Calculated properties

Q: What does SevenNet-l3i5 (machine-learned potential) give for a neutral palladium-site vacancy in LaPd$_{2}$Ge$_{2}$ (I4/mmm, no. 139) (vs. pure elements, 25 atoms/cell)?
A: The defect formation energy is 1.33 eV.

Q: What does DFT (LDA) give for the (11-20) surface of SnSi3 (R3m) (4.1 Å film, hydrogen-capped) (remark: doubtful: it includes the strain energy of another functional's geometry)?
A: The surface energy relative to the bulk and H2 molecules is 0.109 J/m².

Task: estimate the DFT-r2SCAN result for a lead substitutional on indium in Sc$_{3}$InGa$_{2}$N$_{6}$ (Cm, no. 8) (substitution level 1/4) (remark: doubtful).
Answer: net spin moment of the cell 0.996 μB

Task: estimate the HSEsol result for the ordered Hg$_{0.5}$Zn$_{0.5}$Te(11$\bar{2}$0) surface (P3m1, no. 156) (6.8 Å thin film).
Answer: calculated smallest direct gap 2.097 eV

Q: What does LAK give for ScSbSeTe$_{2}$ (R3m, no. 160)?
A: The hole mass (harmonic mean over directions) is 0.600 m_e.

Q: What does DFT-r2SCAN give for a neutral sulfur-site vacancy in GeSb$_{2}$STe$_{3}$ (R3m, no. 160) (vs. pure elements, 28 atoms/cell) (remark: doubtful: it includes the strain energy of another functional's geometry)?
A: The defect formation energy is 1.16 eV.

Q: What does r²SCAN+rVV10 give for the Co$_{3}$Si(0001) surface (P6$_{3}$/mmc, no. 194) (5.9 Å thin film)?
A: The calculated band gap is 0.00 eV.
As measured, bulk Co3Si (phase not stated) has a band gap of 0 eV (metallic, no gap).

Q: What does DFT (LDA) give for the (010) surface of In2GaN2As (Imm2) (7.5 Å film) (remark: doubtful: it includes the strain energy of another functional's geometry)?
A: The surface energy is 0.99 J/m2.